According to HSE06, PtSnTe (P2₁3, No. 198) has a theoretical energy band gap of 0.25 eV. According to r²SCAN, Sc₉Al₃O₂ (P3̄m1, No. 164) has a density of 3.36 g cm⁻³, an energy above the lowest-energy combination of other phases of 18 meV per atom, an E_coh per atom of 4.95 eV/atom and a density of states at the Fermi energy of 0.62 per eV per atom. At the r²SCAN+rVV10 level, Ti2ReHg (Fm-3m) shows a shear modulus of 54 GPa and a modulus of elasticity in tension of 148 GPa. At the phonons alone in PBEsol, at 300 K level, YZr₂N₃ (P3̄m1, No. 164) shows an electron λ_mfp(300 K) of 7.5 nm. At the r²SCAN level, Sc2CoCuSn2 (P3m1) shows a shear modulus of 55 GPa and a modulus of elasticity in tension of 136 GPa. At the r²SCAN level, Mg₄ZnS₅ (112̄3) (R3m, No. 160) (remark: may be polar) shows a surface energy σ of 0.79 J/m2. At the linear response in PBEsol level, CsSrHg4 (P6/mmm) shows an electron-phonon coupling constant of 0.55. At the rev-vdW-DF2 level, HfTe3 (P21/m) shows a ΔHf of -0.62 eV/atom. According to r²SCAN, DyGaO₃ (Pnma, No. 62) has a volume per atom of 11.0 Å^3/atom. According to r²SCAN+rVV10, InSbS₄ (P2/m, No. 10) has a theoretical energy band gap of 0.56 eV. At the HSE06 level, SrAgO2 (C2/m) shows a ΔHf of -1.43 eV/atom. According to r²SCAN, AgCd₂InSe₄ (I4̄2m, No. 121) has a volume per atom of 28.5 Å^3/atom. According to HSE06, KAsTeO6 (P312) has a theoretical minimum direct band gap of 5.25 eV, a density of 4.25 g cm⁻³ and an energy above the lowest-energy combination of other phases of -74 meV per atom. At the r²SCAN+rVV10 level, Sr₂Al₆O₁₁ (Pnnm, No. 58) shows a net spin moment of 0.00 μ_B/atom. According to r²SCAN, quasi-harmonic to first order, RuIr₂ (P3̄m1, No. 164) has a r2SCAN-calculated average linear thermal expansivity at room temperature of 6.69 ×10⁻⁶ K⁻¹, a mean linear CTE (300–1000 K, r2SCAN) of 7.0 ×10⁻⁶ K⁻¹, a Grüneisen γ (300 K, r²SCAN) of 2.50 and a constant-volume thermal pressure coefficient at room temperature from the r2SCAN functional of 7.20 MPa/K. According to Boltzmann equation in r²SCAN, with Ga's mass set to 27, Sr₃Ga₃TaSi₂O₁₄ (P321, No. 150) (temperature: 300, mass of: Ga, mass: 27.0) has a κl,avg (300 K, BTE, r2SCAN, mass of one element modified) of 1.85 W/(m·K), a phonon thermal conductivity κph in the highest-κ direction at room temperature, from the Boltzmann equation with r2SCAN and a modified mass for one element of 2.34 W/(m·K), a smallest principal component of the lattice thermal conductivity tensor at room temperature from the Boltzmann transport equation with r²SCAN and a modified mass for one element of 1.61 W/(m·K), a lattice thermal conductivity anisotropy κ_max/κ_min at room temperature with one element's mass changed (BTE, r2SCAN) of 1.46, an orientationally averaged lattice thermal conductivity κl at room temperature with monoisotopic elements and mass substitution on one species (Peierls–Boltzmann equation, r2SCAN) of 1.87 W/(m·K) and a r²SCAN BTE mode-averaged phonon linewidth normalized by frequency at room temperature with mass substitution on one element of 2.83 %. According to r²SCAN+U, CuV₂O₆ (P1̄, No. 2) has a min. optical phonon freq. (Γ point) of 104 cm-1. According to derived from AMSET without the carriers' screening of phonons (r²SCAN's bands fitted to HSE06's, with spin-orbit coupling), and from the phonons' Boltzmann equation (r²SCAN+rVV10), ZnBe₃Se₄ (P4̄3m, No. 215) has an n-type zT_max at 900 K with κ_lat extrapolated from 300 K of 0.199. At the r²SCAN level, YZrSn (I4/mmm, No. 139) shows a B0 of 77 GPa. According to r²SCAN, the (21-30) surface of YPd2Al3 (P6/mmm) has a surface energy σ of 1.60 J/m2. According to r²SCAN+rVV10, CoC₆N₆H₃ (101̄0) (P3̄1m, No. 162) (spin polarization neglected) has an ionization potential (IP) of 8.30 eV. According to r²SCAN, Ho₃OsO₇ (C222₁, No. 20) (remark: 4f moments left out) has a maximum local moment m_max of 1.34 Bohr magnetons, a Js of 0.00 T and an E(lowest non-FM order) − E(FM) of -41 meV per magnetic atom. According to HSE06, YScO₂(O₂) (Cm, No. 8) has a theoretical minimum direct band gap of 5.62 eV and a theoretical electronic band gap Eg with SOC included of 5.44 eV. At the r²SCAN level, Zr₄FeN₂ (Cmcm, No. 63) shows a density of 7.03 g cm⁻³, an energy above the lowest-energy combination of other phases of 46 meV per atom, an E_coh per atom of 6.45 eV/atom and a density of states at the Fermi energy of 0.41 per eV per atom. According to r²SCAN, HfNb₂C₂ (011) (Immm, No. 71) has a surface energy σ of 2.61 J/m2. According to r²SCAN, Pr2Pd3Ge5 (Ibam) has a shear modulus of 48 GPa and a modulus of elasticity in tension of 126 GPa. At the phonons at Γ and the response to a field (r²SCAN) level, MgHgSi₂P₄ (I4̄, No. 82) shows a static dielectric constant used in AMSET of 12.7 and an effective polar optical phonon energy ħω_po of 34 meV. At the Boltzmann equation in the hybrid HSE06 level, AlGeO₃ (P3̄1m, No. 162) shows a κC/(κP + κC) at room temperature (phonon BTE, HSE06) of 1.00 %, a max-to-min anisotropy ratio of the phonon thermal conductivity at room temperature from HSE06 BTE calculations of 1.50, a lowest directional lattice thermal conductivity at room temperature from the Boltzmann transport equation with HSE06 of 33.86 W/(m·K), an avg. phonon linewidth/frequency (300 K, BTE, HSE06) of 0.60 % and a HSE06 lattice thermal conductivity κ_lat at room temperature, averaged over x, y and z of 45.05 W/(m·K). At the r²SCAN+rVV10 level, NaNdBr₄ (P1̄, No. 2) shows a ΔHf of -2.02 eV/atom. According to HSE06, Bi₃AsTe₆ (R3m, No. 160) (remark: without spin-orbit coupling) has a theoretical energy band gap of 0.50 eV. According to r²SCAN, Ho₄GeSi₃ (Pmm2, No. 25) has a ΔHf of -0.92 eV/atom. According to PBEsol, InAl₂N₃ (Cmc2₁, No. 36) has a B0 of 178 GPa.